Computed values

Crystal, Symmetry, System, Theory, Remark, Result
Ir, Fm-3m, "suspended (110)-oriented film, 0.68 nm in thickness,, 5 atomic planes, ordered array of 9.5 H adatoms per nm² on the upper surface", RPBE on rescaled r²SCAN geometries, this method missed its lab check on elements' work functions, average work function of the top and bottom surfaces 5.11 eV
an adlayer of CN on Mo(321), -, 1.11 nm² cell, rev-vdW-DF2, -, "Φ(θ = 6.3 nm⁻²) 5.19 eV; mean net charge per adsorbate from Bader analysis, coverage 6.3 per nm² -1.32 e; Φ(θ = 8.1 nm⁻²) 5.24 eV; mean net charge per adsorbate from Bader analysis, coverage 8.1 per nm² -1.28 e; Φ(θ = 9.0 nm⁻²) 5.65 eV; mean net charge per adsorbate from Bader analysis, coverage 9.0 per nm² -1.22 e"
an adlayer of NO on Ni/Si-terminated NiSi(010) (axes b < a < c), -, 1.16 nm² cell, rev-vdW-DF2, the surface itself rearranges, "Φ(θ = 8.7 nm⁻²) 5.46 eV; mean net charge per adsorbate from Bader analysis, coverage 8.7 per nm² -1.08 e; Φ(θ = 10.4 nm⁻²) 5.72 eV; mean net charge per adsorbate from Bader analysis, coverage 10.4 per nm² -1.03 e"
"Ru(0001), with a full layer of H in fcc hollows", -, 1.01 nm² cell, r²SCAN+rVV10, -, electron work function 5.07 eV
Rh, Fm-3m, "suspended (100)-oriented film, 2.28 nm in thickness,, 12-atomic-layer-thick film", DFT (r2SCAN), this method missed its lab check on elements' work functions, work function Φ 5.08 eV
Mo1 Si2, I4/mmm, "suspended (110)-oriented film, 1.81 nm in thickness,, 8-atomic-layer-thick film", PBEsol on rescaled r²SCAN geometries, this method missed its lab check on elements' work functions, work function Φ 4.22 eV
"H adsorbed on clean Cu(111), coverage 6.1 nm⁻²", -, simulation cell with a 0.66 nm² cross-section parallel to the surface, rev-vdW-DF2//r²SCAN+rVV10, r2SCAN+rVV10 missed its lab check on level shifts, WF 5.04 eV; change in surface work function compared with the surface before modification -0.02 eV
Al3 Sc1, Pm-3m, "suspended (100)-oriented film, 0.61 nm in thickness,, 3 atomic layers, Al-terminated on both sides, ordered O adlayer of 6 atoms/nm² on the top surface", DFT (r2SCAN), this method missed its lab check on elements' work functions, average work function of the top and bottom surfaces 4.87 eV